{"formula": "SrEuAu₄Sn₄", "sg": "P4mm, No. 99", "xc": "PBEsol", "calculated density [g/cm³]": 10.32, "average nearest-neighbor distance [Å]": 2.854, "lattice parameter along the a axis [Å]": 4.609, "unit-cell edge length c [Å]": 11.38, "mean Eu-site bond distance (CN = 17) [Å]": 3.613}
{"formula": "Mg₂Pb₂S₃Se", "sg": "Cmm2, No. 35", "xc": "PBEsol", "calculated density [g/cm³]": 4.571, "average nearest-neighbor distance [Å]": 2.570, "lattice parameter along the a axis [Å]": 8.408, "b-axis lattice constant [Å]": 8.707, "unit-cell edge length c [Å]": 6.334, "mean Pb-site bond distance (CN = 4) [Å]": 2.843}
{"formula": "ZrGeSi₂O₈", "sg": "Pm, No. 6", "xc": "r2SCAN", "calculated density [g/cm³]": 5.125, "average nearest-neighbor distance [Å]": 1.835, "lattice parameter along the a axis [Å]": 4.385, "b-axis lattice constant [Å]": 2.871, "unit-cell edge length c [Å]": 8.957, "∠(a, c) of the conventional cell [°]": 90.03}
{"formula": "MoSiC₂", "sg": "R3m, No. 160", "xc": "r2SCAN", "calculated density [g/cm³]": 5.331, "average nearest-neighbor distance [Å]": 1.931, "lattice parameter along the a axis [Å]": 3.109, "unit-cell edge length c [Å]": 66.10, "mean Mo-site bond distance (CN = 4) [Å]": 2.038}
{"formula": "In₂Te₂S₃", "sg": "C2/m, No. 12", "xc": "HSE06+D3", "calculated density [g/cm³]": 4.722, "average nearest-neighbor distance [Å]": 2.595, "b-axis lattice constant [Å]": 3.891, "unit-cell edge length c [Å]": 9.538, "∠(a, c) of the conventional cell [°]": 124.1, "mean In-site bond distance (CN = 4) [Å]": 2.573}
{"formula": "CSe₂", "sg": "P4₂/mnm, No. 136", "case": "P = 3 GPa", "xc": "r²SCAN+D3(BJ)", "calculated density [g/cm³]": 3.922, "average nearest-neighbor distance [Å]": 1.687, "shortest center-to-vertex distance in the C coordination polyhedron [Å]": 1.687, "maximum distance from C to its first-shell neighbors [Å]": 1.687}
{"formula": "CdSn₂Se₃", "sg": "I4/mmm, No. 139", "xc": "r2SCAN", "calculated density [g/cm³]": 6.224, "average nearest-neighbor distance [Å]": 2.817, "lattice parameter along the a axis [Å]": 4.215, "unit-cell edge length c [Å]": 17.63, "mean Se-site bond distance (CN = 6) [Å]": 2.966}
{"formula": "CdCu₃O₄", "sg": "Pm3̄n, No. 223", "xc": "r2SCAN", "calculated density [g/cm³]": 7.138, "average nearest-neighbor distance [Å]": 2.017, "lattice parameter along the a axis [Å]": 5.548, "mean Cd-site bond distance (CN = 8) [Å]": 2.402}
{"formula": "Co₂PtNi₉", "sg": "P4/mmm, No. 123", "xc": "PBEsol", "calculated density [g/cm³]": 10.75, "average nearest-neighbor distance [Å]": 2.442, "lattice parameter along the a axis [Å]": 3.518, "unit-cell edge length c [Å]": 10.50, "mean Co-site bond distance (CN = 12) [Å]": 2.458}
{"formula": "Sn₂As₂Te₅", "sg": "P3m1, No. 156", "case": "P3m1 configuration, 21% heteroatomic pairs", "xc": "r²SCAN+rVV10", "calculated density [g/cm³]": 6.356, "average nearest-neighbor distance [Å]": 2.952, "lattice parameter along the a axis [Å]": 4.231, "unit-cell edge length c [Å]": 34.56}
{"formula": "La₅As₄P", "sg": "R3̄m, No. 166", "xc": "r2SCAN", "calculated density [g/cm³]": 5.793, "average nearest-neighbor distance [Å]": 3.081, "lattice parameter along the a axis [Å]": 4.364, "unit-cell edge length c [Å]": 53.44, "mean P-site bond distance (CN = 6) [Å]": 3.052}
{"formula": "BSiAsN₄", "sg": "R3, No. 146", "xc": "HSE06", "calculated density [g/cm³]": 3.143, "average nearest-neighbor distance [Å]": 1.523, "lattice parameter along the a axis [Å]": 4.689, "unit-cell edge length c [Å]": 14.14, "mean As-site bond distance (CN = 4) [Å]": 1.769}
{"formula": "KLi₂LaCl₆", "sg": "R3, No. 146", "xc": "HSE06", "calculated density [g/cm³]": 2.588, "average nearest-neighbor distance [Å]": 2.581, "lattice parameter along the a axis [Å]": 6.973, "unit-cell edge length c [Å]": 18.49, "mean Cl-site bond distance (CN = 4) [Å]": 2.812}
{"formula": "AgIn₆Sn", "sg": "P4/mmm, No. 123", "xc": "r2SCAN", "calculated density [g/cm³]": 7.600, "average nearest-neighbor distance [Å]": 3.212, "lattice parameter along the a axis [Å]": 4.734, "unit-cell edge length c [Å]": 8.925, "mean In-site bond distance (CN = 12) [Å]": 3.285}
{"formula": "RhPd₃", "sg": "Pmmm, No. 47", "xc": "PBEsol", "calculated density [g/cm³]": 12.26, "average nearest-neighbor distance [Å]": 2.701, "lattice parameter along the a axis [Å]": 2.729, "b-axis lattice constant [Å]": 3.833, "unit-cell edge length c [Å]": 5.465, "d_min(Rh–any atom) [Å]": 2.708}
{"formula": "Ru3Ir2PdNi6", "sg": "Pmm2", "xc": "PBEsol", "calculated density [g/cm³]": 13.02, "average nearest-neighbor distance [Å]": 2.540, "lattice parameter along the a axis [Å]": 3.624, "b-axis lattice constant [Å]": 3.684, "unit-cell edge length c [Å]": 10.95, "mean Ru-site bond distance (CN = 12) [Å]": 2.583}
{"formula": "TaSnSi₆C₄Ge₄", "sg": "Amm2, No. 38", "xc": "r2SCAN", "calculated density [g/cm³]": 5.284, "average nearest-neighbor distance [Å]": 2.056, "lattice parameter along the a axis [Å]": 6.458, "b-axis lattice constant [Å]": 7.584, "unit-cell edge length c [Å]": 10.35, "mean Ta-site bond distance (CN = 4) [Å]": 2.468}
{"formula": "VFeAs2", "sg": "Pmc21", "xc": "r2SCAN", "calculated density [g/cm³]": 7.184, "average nearest-neighbor distance [Å]": 2.398, "lattice parameter along the a axis [Å]": 3.368, "b-axis lattice constant [Å]": 6.118, "unit-cell edge length c [Å]": 5.759, "mean Fe-site bond distance (CN = 10) [Å]": 2.655}
{"formula": "FrMnP", "sg": "P4/nmm, No. 129", "xc": "PBEsol", "calculated density [g/cm³]": 5.361, "average nearest-neighbor distance [Å]": 2.721, "lattice parameter along the a axis [Å]": 3.939, "unit-cell edge length c [Å]": 12.34, "mean P-site bond distance (CN = 4) [Å]": 2.325}
{"formula": "Nb₂MoCu", "sg": "P4/mmm, No. 123", "xc": "r2SCAN", "calculated density [g/cm³]": 9.029, "average nearest-neighbor distance [Å]": 2.743, "lattice parameter along the a axis [Å]": 3.256, "unit-cell edge length c [Å]": 5.989, "mean Cu-site bond distance (CN = 8) [Å]": 2.739}
{"formula": "Fe14CoPt", "sg": "I4/mmm", "xc": "PBEsol", "calculated density [g/cm³]": 9.438, "average nearest-neighbor distance [Å]": 2.430, "lattice parameter along the a axis [Å]": 5.667, "unit-cell edge length c [Å]": 11.35, "mean Pt-site bond distance (CN = 8) [Å]": 2.519}
{"formula": "Cd₃Mg₃S₄Se₂", "sg": "C2/m, No. 12", "xc": "HSE06", "calculated density [g/cm³]": 4.847, "average nearest-neighbor distance [Å]": 2.646, "lattice parameter along the a axis [Å]": 16.70, "b-axis lattice constant [Å]": 3.826, "unit-cell edge length c [Å]": 7.674, "∠(a, c) of the conventional cell [°]": 103.3}
{"formula": "Hf₄V₅", "sg": "I4/mmm, No. 139", "xc": "r2SCAN", "calculated density [g/cm³]": 10.09, "average nearest-neighbor distance [Å]": 2.731, "lattice parameter along the a axis [Å]": 9.832, "unit-cell edge length c [Å]": 3.298, "mean Hf-site bond distance (CN = 14) [Å]": 3.064}
{"formula": "Co2PtFe8", "sg": "C2/m", "xc": "r2SCAN", "calculated density [g/cm³]": 9.512, "average nearest-neighbor distance [Å]": 2.458, "lattice parameter along the a axis [Å]": 11.94, "b-axis lattice constant [Å]": 4.079, "unit-cell edge length c [Å]": 6.314, "∠(a, c) of the conventional cell [°]": 120.4}